Simulation summary

Q: What does PET-OMAD-S (machine-learned potential) give for CuPd5Au6In4 in Fmmm?
A: The formation energy is -0.32 eV per atom.

Q: What does DFT-PBEsol give for a neutral Ga-on-P antisite (site 2 of 2) in GaAl5P3Sb3 in Pmm2 (24-atom cell, from the pure elements)?
A: The formation energy is 2.71 eV.

Task: estimate the DFT (r2SCAN) result for Ca6TiO8 in Fm-3m.
Answer: formation energy -3.31 eV per atom

Task: estimate the DFT-PBEsol result for Bi on the Te site in Zr2N2Te in P63/mmc (substitution level 1/6).
Answer: substitution energy 1.42 eV

Task: estimate the hybrid DFT (HSE06) result for Ti3VC2N2 in Cm.
Answer: theoretical band gap 0.00 eV

Q: What does HISS give for a sheet of Al2S2Se in C2/m (4-layer)?
A: The theoretical band gap is 3.40 eV.

Task: estimate the vdW-DF-C09 result for a (101)-oriented surface of Ir4CuAl5 in P4/mmm (film thickness 8.8 Å) (remark: doubtful: it includes the strain energy of another functional's geometry).
Answer: surface energy 3.27 J/m²

Q: What does hybrid DFT (HSE06) give for As substituting for S (site 3 of 3) in La3CuSiS7 in P63 (1 in 28) (remark: doubtful)?
A: The theoretical widest gap near the Fermi level is 1.136 eV.

Q: What does hybrid DFT (HSE06) give for a (100)-oriented surface of Sc4FeRh3 in I4/mmm (film thickness 11.2 Å) (remark: doubtful: it includes the strain energy of another functional's geometry)?
A: The surface energy is 1.58 J/m².

Q: What does DFT-PBEsol give for I on the Te site (site 2 of 2) in a sheet of ordered MoS1.4Se0.2Te0.4 (16.7% I-doped) (remark: doubtful)?
A: The electron affinity is 4.18 eV.

Q: What does optB86b-vdW give for Mg4Ag3Ga in P4/mmm (remark: doubtful)?
A: The density of states within about 0.4 eV of the Fermi level is 0.291 states/eV per atom.

Task: estimate the vdW-DF-cx result for HfTiSe2Te2 in P3m1.
Answer: density of states within about 0.4 eV of the Fermi level 0.414 states/eV per atom

Q: What does PBEsol+DMFT give for a (0001) film of TiGe2 (about 11 Å thick)?
A: The largest lasting moment of a d shell in the paramagnet is 0.204 μB, the largest instantaneous moment of a d shell is 1.672 μB and the mass enhancement of the quasiparticles is 1.131.

Task: estimate the r2SCAN+D3(BJ) result for RhSb3Se4S4 in C2/m.
Answer: density of states within about 0.4 eV of the Fermi level 0.378 states/eV per atom and energy of mixing from RhSb3S8 and RhSb3Se8 in the R-3m structure 4.598 meV/atom

Q: What does MACE-MPA-0 (machine-learned potential) give for ordered PbSbO2I0.5Cl0.5 in Amm2?
A: The formation energy is -1.36 eV per atom.

Q: What does DFT-PBEsol give for the (110) surface of In3Se4 in C2/m (7.6 Å film)?
A: The work function is 4.36 eV.